At the r²SCAN level, LaAuAl in P63/mmc shows a calculated density of 8.235 g/cm^3, a ⟨dNN⟩ of 2.873 Å, a lattice constant a of 4.585 Å, a unit-cell edge length c of 8.038 Å and a mean distance between the aluminum site and the 3 closest atoms of 2.647 Å. According to LDA, alpha-Ga2O3 has a computed energy gap of 2.7 eV. Experiment gives it a band gap of 5.1 eV (α, corundum). According to PBEsol, La2YAl3O9 in Cmmm (under 6 GPa pressure) has a lattice constant a of 5.246 Å, a b of 15.72 Å, a unit-cell edge length c of 3.706 Å, a calculated density of 6.429 g/cm^3, a ⟨dNN⟩ of 1.999 Å and a shortest center-to-vertex distance in the Y coordination polyhedron of 2.562 Å. At the LDA level, GeBi3SbSe7 in P3m1 shows a lowest optical phonon frequency at Γ (imaginary shown as negative) of 19.27 cm-1. At the MACE-MPA-0 (machine-learned potential) level, LuScAl2O6 in P4/mmm shows an elastic modulus C44 of 116.9 GPa, a ν_VRH of 0.240, a longitudinal wave speed cL in a polycrystal of 7.780 km/s, an isotropic aggregate VS of 4.549 km/s and a Debye temperature derived from elastic moduli of 704.2 K. According to EAM (force field), hcp Ag in P63/mmc has a GH of 30.08 GPa, a Young's modulus E in the Hill approximation of 82.36 GPa, an elastic modulus C11 of 152.5 GPa, an elastic modulus C12 of 92.86 GPa, an elastic modulus C13 of 68.85 GPa and an elastic modulus C33 of 177.9 GPa. In experiments on Ag (Fm-3m), the shear modulus is 28 GPa (approximate) and the Young's modulus is 75.8 GPa (298 K). According to rev-vdW-DF2, HfMoSe4 in P-6m2 (at 6 GPa) has a computed energy gap of 0.0 eV. At the PBEsol level, Ce2GaSb4As in I4mm (under biaxial strain of -2.4% in the (001) plane) shows an electronic DOS in a window of about ±0.2 eV centered on the Fermi energy of 0.925 states/eV per atom, a strain energy Es of 12.31 meV/atom and a mean in-plane stress (negative in compression) of -3.409 GPa.